Simulation summary

* Ti5VAu2 in P-4m2, neutral Au vacancy, 32-atom cell, from the pure elements: DFT-PBEsol formation energy 4.51 eV
* Ga2PAs in Pmc21, neutral As-site vacancy (site 1 of 2), 32-atom host supercell, chemical potentials taken from the elemental phases: r²SCAN+D4 (remark: doubtful: it includes the strain energy of another functional's geometry) formation energy 3.68 eV
* SnGe2Si4 in Imm2, neutral Sn-site vacancy (next to 2 Ge and 2 Si), 28-atom host supercell, chemical potentials taken from the elemental phases: DFT-PBEsol formation energy 2.42 eV
* Si13C in Imm2, neutral Si vacancy (site 3 of 7), 28-atom cell, C-rich: DFT (LDA) (remark: doubtful: it includes the strain energy of another functional's geometry) formation energy 3.95 eV
* VW2MoSi8 in P4/mmm, neutral Si-on-Mo antisite, 48-atom host supercell, chemical potentials taken from the elemental phases: r²SCAN+SOC (remark: doubtful: it includes the strain energy of another functional's geometry) formation energy 5.69 eV
* Zr2Ti3C5 in R-3m, neutral Ti-site vacancy (site 2 of 2), 40-atom host supercell, chemical potentials taken from the elemental phases: r²SCAN+D3(BJ)-ATM formation energy 9.87 eV
* La2Ga2Sn in P4/mbm, neutral Sn-site vacancy, 30-atom host supercell, chemical potentials taken from the elemental phases: hybrid DFT (HSE06) (remark: doubtful: it includes the strain energy of another functional's geometry) formation energy 2.55 eV
* InSb5Te9 in P3m1, neutral Sb vacancy (site 4 of 5), 45-atom cell, from the pure elements: SevenNet-l3i5 (machine-learned potential) (remark: doubtful: it includes the strain energy of another functional's geometry) formation energy 1.09 eV
* InGaP2 in R-3m, neutral P-site vacancy (next to 1 P), 32-atom host supercell, chemical potentials taken from the elemental phases: DFT (LDA) (remark: doubtful: it includes the strain energy of another functional's geometry) formation energy 1.42 eV
* Fe4CoPd2Ni in P4/mmm, neutral Fe-site vacancy, 32-atom host supercell, chemical potentials taken from the elemental phases: r²SCAN+rVV10 (remark: doubtful: it includes the strain energy of another functional's geometry) formation energy 1.63 eV
* CaMg14Hf in P-6m2, neutral Mg-site vacancy (next to 12 Mg), 32-atom host supercell, chemical potentials taken from the elemental phases: BLYP (remark: doubtful: it includes the strain energy of another functional's geometry) formation energy 0.40 eV
* PdPS in P213, neutral S vacancy, 24-atom cell, from the pure elements: DFT (r2SCAN) formation energy 2.03 eV
* Pb3Cd2S5 in C2/m, neutral S vacancy (site 3 of 3), 30-atom cell, from the pure elements: hybrid DFT (HSE06) (remark: doubtful: it includes the strain energy of another functional's geometry) formation energy 2.13 eV
* Ca2MnSnSe4 in P2/m, neutral Ca-site vacancy (site 2 of 2), 32-atom host supercell, chemical potentials taken from the elemental phases: r²SCAN+rVV10 formation energy 4.74 eV
* Ca2Co4Ge3P in P4mm, neutral Co-site vacancy (next to 4 Ge), 40-atom host supercell, chemical potentials taken from the elemental phases: r²SCAN+rVV10 (remark: doubtful: it includes the strain energy of another functional's geometry) formation energy 0.87 eV
* CrPd2Au in P4/mmm, neutral Cr-site vacancy, 32-atom host supercell, chemical potentials taken from the elemental phases: r²SCAN+rVV10 formation energy 1.59 eV